* a C dangling bond (backed by three C, a C on a Si site of the top layer) near the interface of SiO2 on the polar faces of 4H-SiC (model 4), 0.9 Å into the 4H-SiC from interface 1, the Si face, (0001), of 4H-SiC against SiO2, total charge 0, reaction: C• + H2 → C-H + H: LC-ωPBE + transition-state theory with a kT/h prefactor (remark: one path at one site in one model; the same calculation in HSE06 missed its lab check) log10 of the zero-point-corrected forward rate per second (at 125 °C) 6.6, log10 of the zero-point-corrected forward rate per second (at 400 °C) 9.4, log10 of the zero-point-corrected reverse rate per second (at 125 °C) 10.1, log10 of the zero-point-corrected reverse rate per second (at 400 °C) 11.5